crystal & space group & method & remark & formation enthalpy [eV/atom] \\
\hline
Lu$_{2}$MgO$_{6}$Sn & R-3 & r2SCAN meta-GGA & - & -3.00 \\
AlCrO2Cl2 & Pmm2 & r2SCAN+rVV10 & doubtful: it includes the strain energy of another functional's geometry & -2.37 \\
As$_{5}$B$_{3}$GaIn & Cm & AM05 & doubtful: it includes the strain energy of another functional's geometry & 0.07 \\
Cu$_{3}$S$_{3}$TaTe & R3m & DFT-LDA & - & -0.58 \\
BaMgSr$_{2}$ & Fm-3m & rev-vdW-DF2 & - & 0.02 \\
K3NaS4O10 & Pm & DFT (PBEsol) & - & -1.63 \\
InN$_{7}$Sc$_{6}$ & Immm & MACE-MPA-0 (machine-learned potential) & - & -1.63 \\
Ti2WPd & P4/mmm & N12 & - & -0.32 \\
OSeTi$_{2}$ & P-62m & vdW-DF-cx & doubtful: it includes the strain energy of another functional's geometry & -1.51 \\
Ag$_{2}$AlBaSn & Imm2 & HSE06 hybrid DFT & doubtful: it includes the strain energy of another functional's geometry & -0.33 \\
CoAuP & P4/nmm & DFT (PBEsol) & - & -0.20 \\
Na$_{2}$SScSe$_{3}$Y & Pm & DFT (PBEsol) & - & -1.69 \\